Crystal, System, Method, Remark, Result
Pt(111) without adsorbates, "one impact of a neutral 4 eV Xe atom, polar angle of incidence 45°, impact parameters of 0.97 Å and 1.34 Å with respect to two first-layer Pt atoms, surface temperature 0 K, evaluated when the force on the projectile peaks", r2SCAN molecular dynamics, "one trajectory, not a mean", "force experienced by the projectile 4.6 eV/Å; distance between the projectile and the nearest Pt atom 2.40 Å; depth z of the projectile (z = 0 at the topmost host atom, z > 0 below) -1.98 Å; E_kin,proj 1.92 eV"
W(110) without adsorbates, "one impact of a neutral 5 eV F atom, normal impact on a slab at 0 K, aimed 0.1 Å away from the topmost W, with a top W atom 0.10 Å off the incident axis and another W, 2.1 Å deep, 1.48 Å off it, taken when the force acting on the projectile is strongest", r2SCAN molecular dynamics, "one trajectory, not a mean", "force experienced by the projectile 54.2 eV/Å; distance between the projectile and the nearest W atom 1.38 Å; depth z of the projectile (z = 0 at the topmost host atom, z > 0 below) -1.39 Å"
bare silicon (100) with p(2×2) dimer buckling, "one impact of a neutral 50 eV Ar atom, incident along the normal, aimed at a point 0.1 Å from the middle of the widest gap between the top atoms, on a line that passes 2.00 Å from Si 1.4 Å below the top and 0.10 Å from Si 2.7 Å below the top, slab at 0 K, at the moment of the greatest force on the projectile", r2SCAN molecular dynamics, "one trajectory, not a mean", "force experienced by the projectile 71.1 eV/Å; distance between the projectile and the nearest Si atom 1.37 Å; E_kin,proj 13.54 eV"